DFT results

Within PET-MAD-S 1.6 (machine-learned potential), RhCu5 (Cmmm) (remark: without LO-TO splitting) is found to have a highest zone-center phonon frequency of 248 cm⁻¹. AlB3P2As2 (P3m1) (+2% biaxial strain in (0001), no Poisson relaxation) was studied in PET-OMat-S (machine-learned potential) (remark: without LO-TO splitting), where its highest zone-center phonon frequency equals 712 cm⁻¹. Within PET-MAD-S 1.6 (machine-learned potential), Pb4Hg2Se4TeS (Cm) (remark: without LO-TO splitting) is found to have a highest zone-center phonon frequency of 205 cm⁻¹. Within hybrid DFT (HSE06), Ca2InCuP2 (P-6m2) (lattice fixed to that of Ca2AuCuP2) (remark: without LO-TO splitting) is found to have a highest zone-center phonon frequency of 375 cm⁻¹. Ni2Ga2Sn (P-3m1) (under biaxial strain of -4.5% in the (0001) plane) was studied in hybrid DFT (HSE06) (remark: without LO-TO splitting), where its highest zone-center phonon frequency equals 258 cm⁻¹. Within optB88-vdW, Sr4N2HBr (R-3m) (remark: without LO-TO splitting) is found to have a highest zone-center phonon frequency of 771 cm⁻¹. Sr4As2N (I4/mmm) was studied in DFT (PBEsol) (remark: without LO-TO splitting), where its highest zone-center phonon frequency equals 390 cm⁻¹. Within DFT (LDA), Hg2Cd2Se3Te (Pm) (remark: without LO-TO splitting) is found to have a highest zone-center phonon frequency of 197 cm⁻¹. Within DFT (r2SCAN), Sr2RuN2 (I4/mmm) (remark: without LO-TO splitting) is found to have a highest zone-center phonon frequency of 838 cm⁻¹. WO3 (tungsten trioxide) (P-421m) (under biaxial strain of -0.75% in the (001) plane) was studied in hybrid DFT (HSE06) (remark: without LO-TO splitting), where its highest zone-center phonon frequency equals 1094 cm⁻¹. Nb2CSb (P63/mmc) (lattice fixed to that of Hf2CSb) was studied in MACE-MPA-0 (machine-learned potential) (remark: without LO-TO splitting), where its highest zone-center phonon frequency equals 415 cm⁻¹. Within DFT (r2SCAN), γ-triphosphorus pentanitride (Imm2) (at 8 GPa) (remark: without LO-TO splitting) is found to have a highest zone-center phonon frequency of 1207 cm⁻¹. MoNi (P4/nmm) was studied in DFT (PBEsol) (remark: without LO-TO splitting), where its highest zone-center phonon frequency equals 235 cm⁻¹. InAl2Sb3 (I-4m2) was studied in DFT (PBEsol) (remark: without LO-TO splitting), where its highest zone-center phonon frequency equals 323 cm⁻¹. Within DFT (r2SCAN), GaBiSSe3 (P1) (remark: without LO-TO splitting) is found to have a highest zone-center phonon frequency of 356 cm⁻¹. Within vdW-DF2, PbRuTeO6 (P312) (at 10 GPa) (remark: without LO-TO splitting) is found to have a highest zone-center phonon frequency of 620 cm⁻¹. ScGe2GaSe5 (P3m1) was studied in rVV10 (remark: without LO-TO splitting), where its highest zone-center phonon frequency equals 264 cm⁻¹. Within hybrid DFT (HSE06), HfNb2Au9 (P-3m1) (remark: doubtful: a missing or small moment may come from starting with too little spin, or none; without LO-TO splitting) is found to have a highest zone-center phonon frequency of 141 cm⁻¹. Within SevenNet-0 (machine-learned potential), ε-titanium monoxide (remark: without LO-TO splitting) is found to have a highest zone-center phonon frequency of 381 cm⁻¹. Within DFT (PBEsol), Rh3NiGa2 (P-3m1) (under +2.25% shear between [0001] and [11-20]) (remark: without LO-TO splitting) is found to have a highest zone-center phonon frequency of 248 cm⁻¹. Within rVV10, InGa3Te2S2 (P3m1) (under +3.38% shear between [1-100] and [11-20]) (remark: without LO-TO splitting) is found to have a highest zone-center phonon frequency of 275 cm⁻¹. Within DFT (r2SCAN), L12 MnPt3 (under biaxial strain of +1.6% in the (110) plane) (remark: without LO-TO splitting) is found to have a highest zone-center phonon frequency of 207 cm⁻¹. Al5P2As2Sb (R3m) (at 6 GPa) was studied in GFN1-xTB (tight binding) (remark: without LO-TO splitting), where its highest zone-center phonon frequency equals 513 cm⁻¹. Within PET-OMAD-S (machine-learned potential), SrSnN (P4/nmm) (remark: without LO-TO splitting) is found to have a highest zone-center phonon frequency of 620 cm⁻¹.